We ran r²SCAN+rVV10 on a restructured form of adsorbate-free C54-TiSi2(001) after adsorbing 5.1 F per nm² (1.57 nm² supercell) (remark: a rebuilt layer, which a real surface needn't reach) and found that its avg. Bader partial charge prior to modification, surface Ti binding 1 added F is 1.25 e, its mean Bader charge of surface Ti bonded to 1 added F, after modification is 1.55 e, its average length of intact back bonds to Si and Ti before modification, for surface Ti that bonds to 1 added F is 2.634 Å and its mean interatomic distance along the retained back-bonds between surface Ti bound to 1 newly introduced F and its Si and Ti neighbours, following modification is 2.773 Å.

We ran binary-encounter-Bethe (BEB) theory on Hartree-Fock orbitals with an ωB97M-V threshold on gaseous FeH (name: iron monohydride) (remark: not checked against measurements; Hartree-Fock's electronic state differs from DFT's, so it's rougher) and found that its rate coefficient for ionization by electron impact (Maxwell–Boltzmann distribution, k_BT_e = 2 eV) is 7.4e-16 m³/s, its rate coefficient for ionization by electron impact (Maxwell–Boltzmann distribution, k_BT_e = 3 eV) is 3.6e-15 m³/s, its rate coefficient for ionization by electron impact (Maxwell–Boltzmann distribution, k_BT_e = 5 eV) is 1.4e-14 m³/s and its rate coefficient for ionization by electron impact (Maxwell–Boltzmann distribution, k_BT_e = 10 eV) is 5e-14 m³/s.

We ran r²SCAN on r²SCAN+rVV10 geometries on the reaction Sn-O + NH3 → Sn-NH2 + H-O of one molecule with one Sn-O bond in amorphous SnO2 (at one 2.07 Å bond picked as typical, with the attacked Sn bonded to 5 O, and the leaving O to 3 Sn at angles of 113° and 128° to the bond) (remark: barely checked against measurements; a learned potential made the glass; other bonds change too; probably about 0.2 eV too low, to judge by coupled cluster on molecules; the search is unsure in glasses with a metal; the attacked bond doesn't fully break; includes a lasting rearrangement of the glass) and found that its reaction barrier measured from the free molecule and the empty glass is 3.30 eV.

We ran LAK on r²SCAN geometries on an O atom (bonded to 4 Zn; 3.81 Å from the defect) at interstitial H (charge -1; as a hydroxyl; nearest metals In at 2.4 Å, Zn at 2.5 Å, Zn at 2.5 Å, In at 2.6 Å and Zn at 3.4 Å) in amorphous In-Zn-O with In:Zn = 1:2 (remark: such values missed their lab check; a learned potential made the glass; it may ionize in a larger cell; metals trap two of the electrons, and in HSE06 such forms are almost never as stable as charge +1) and found that its ¹⁷O QCC (C_Q) is -2.50 MHz.

We ran optB88-vdW on rev-vdW-DF2 geometries on an ordered monolayer of the sulfonic acid C4H10O3S (R-SO3H → RSO3* + H*, R = butyl, H* on a surface anion) on bare m-ZrO2(001) surface (remark: not checked against measurements; the surface may rebuild to a lower form; a small difference, which magnifies errors; at one density or more, includes a rearrangement of the surface) and found that its ΔE_rxn per additional molecule for a coverage change from 2.48 to 3.73 nm⁻² (exothermic if negative) is -3.1 eV.

When Pca2₁ ZrO2 with 12.5% Ti on the cation sites ((001)-oriented film at +2% epitaxial strain, biaxial, one Zr28Ti4O64 special quasirandom structure, uniform switching in which polar layers become spacers and vice versa) is calculated with PBEsol (remark: not checked against measurements), the E_reversed − E_initial (dopants fixed in place) is -3.8 meV per formula unit and the Psp (half the switching charge along c) is 36.7 μC/cm2.

When Co(CH3CH(CH2)NC(CH3)NCH(CH3)CH3)* → Co* + CH3CH(CH2)NC(CH3)NCH(CH3)CH3* over the Al/Co-terminated CoAl (110) surface is calculated with harmonic transition-state theory on RPBE//rev-vdW-DF2 (remark: the program warned about an electronic state; the barrier may be far too high, as the path may not begin at the reactant's lowest pose), the log10 of the rate constant of the forward reaction in s⁻¹ at 200 °C is -0.3, the log10 of the rate constant of the forward reaction in s⁻¹ at 300 °C is 2.0 and the log10 of the rate constant of the forward reaction in s⁻¹ at 400 °C is 3.6.

When Cl adsorbed on clean Si(111)-2×2 (adatom and rest-atom structure), 1.3 atoms/nm² (1.53 nm² supercell) is calculated with r²SCAN+rVV10, the avg. Bader partial charge prior to modification, surface Si binding 1 added Cl is 0.35 e, the mean Bader charge of surface Si bonded to 1 added Cl, after modification is 0.63 e, the mean d(Si–Si) of intact back bonds, pre-modification, surface Si receiving 1 added Cl is 2.354 Å and the avg. Si-Si back bond length, modified surface, intact bonds, surface Si with 1 added Cl is 2.335 Å.

We ran r2SCAN on the Si adatom on the terminating Si layer of C49-structured ZrSi2(130) (lowest-energy termination, no surface reconstruction) (remark: not checked against measurements; this ideal face wouldn't be stable in equilibrium) and found that its effective formation energy E_f,eff at T = 300 °C, referenced to the stoichiometric bulk is -0.46 eV.

We ran r²SCAN with HSE06 band edges on Pt substituting for Sr in tausonite (SrTiO3) (at the chemical-potential limit giving the lowest formation energy, Δμ(Pt) = 0 eV, Δμ(Sr) = -6.15 eV (elemental references)) (remark: not converged with the cell's size; an unsure finite-size correction; not checked against measurements) and found that its E_f(q = +6, EF = E_VBM) is -3.71 eV.

When F-covered Cu(100) at a coverage of 1.0 F atoms/nm², starting from the clean surface (1.01 nm² supercell) is calculated with r²SCAN+rVV10 (remark: this method missed its lab check on level shifts), the surface work function is 4.89 eV and the work-function difference, modified minus unmodified surface is 0.30 eV.

We ran LDA on wurtzite AlN with Zn on 8.33% of the cation sites and Hf on 8.33% of the cation sites ((0001) film at -1% biaxial strain, one quasi-random Al40Zn4Hf4N48 cell, uniform polarization reversal through the layered hexagonal structure) (remark: the same calculation in r2SCAN+rVV10 missed its lab check; real films switch at far lower fields) and found that its Ec (intrinsic, max. path slope, forward) is 33.8 MV/cm and its intrinsic coercive field from the maximum slope of the switching path, backward is 33.8 MV/cm.